Calculated properties

Formula & Symmetry & observed & Method & Result \\
\hline
CoNi5Al2 & I4/mmm & - & DFT (r2SCAN) & density 7.63 g/cm³; energy above competing phases 43 meV/atom; cohesive energy 4.76 eV/atom; states at Fermi level 0.62 per eV per atom \\
Pr$_{6}$Y$_{17}$Mg$_{4}$Pt$_{7}$ & P6$_{3}$mc & - & DFT (PBEsol) & density 6.94 g/cm³; states at Fermi level 1.14 per eV per atom \\
AcGa$_{2}$ & P6/mmm & - & r2SCAN+rVV10 & density 7.89 g/cm³; cohesive energy 4.07 eV/atom; states at Fermi level 0.447 per eV per atom \\
Ba$_{2}$Gd$_{2}$Co$_{6}$Si$_{6}$I & I4/mmm & - & DFT (r2SCAN) & density 6.52 g/cm³; energy above competing phases 13 meV/atom; cohesive energy 4.85 eV/atom; states at Fermi level 0.30 per eV per atom \\
PrRhTe & F$\bar{4}$3m & - & r2SCANh & density 8.32 g/cm³; energy above competing phases -58 meV/atom \\
Ru3Pt & P-3m1 & - & DFT (r2SCAN) & density 14.83 g/cm³; energy above competing phases 41 meV/atom; cohesive energy 6.12 eV/atom; states at Fermi level 1.01 per eV per atom \\
SnSe & Cmmm & SnSe (Pnma): cohesive energy 619 kJ/mol, or 3.21 eV per atom (heats of formation); SnSe (orthorhombic, Pnma): density 6.19 g/cm³ & r2SCAN+rVV10 & density 6.22 g/cm³; cohesive energy 3.47 eV/atom; states at Fermi level 0.137 per eV per atom \\
Zn9O8(OH)F & P1 & - & HSE06+D3 & density 5.46 g/cm³ \\
NaCa$_{2}$Ir$_{2}$O$_{7}$ & Cmc2$_{1}$ & - & r2SCAN+rVV10 & density 7.03 g/cm³; energy above competing phases 75 meV/atom; cohesive energy 5.23 eV/atom; states at Fermi level 0.20 per eV per atom \\
Na$_{2}$AlO$_{2}$ & R$\bar{3}$m & - & DFT (r2SCAN) & density 2.79 g/cm³; energy above competing phases 150 meV/atom; cohesive energy 4.39 eV/atom; states at Fermi level 0.07 per eV per atom \\
MgCr$_{2}$Pd$_{5}$Pt$_{4}$ & P4/mmm & - & DFT (r2SCAN) & density 13.35 g/cm³; energy above competing phases 29 meV/atom; cohesive energy 4.67 eV/atom; states at Fermi level 1.09 per eV per atom \\
Na$_{3}$Ge$_{3}$TaSi$_{2}$O$_{14}$ & P1 & - & DFT (r2SCAN) & density 4.39 g/cm³; energy above competing phases 35 meV/atom; cohesive energy 5.52 eV/atom \\
ordered Mg$_{0.5}$Hg$_{0.5}$S & I$\bar{4}$2d & - & DFT (r2SCAN) & density 4.95 g/cm³; energy above competing phases 36 meV/atom; cohesive energy 2.94 eV/atom \\
Mg$_{9}$Zn$_{2}$As$_{4}$Te$_{5}$ & R$\bar{3}$m & - & r2SCAN+rVV10 & density 4.67 g/cm³ \\
Ba$_{16}$InZr$_{3}$O$_{24}$ & P1 & - & r2SCAN0 & density 6.17 g/cm³ \\
V$_{2}$SiO$_{4}$ & Pnma & - & r2SCAN+U & density 4.16 g/cm³; energy above competing phases 27 meV/atom \\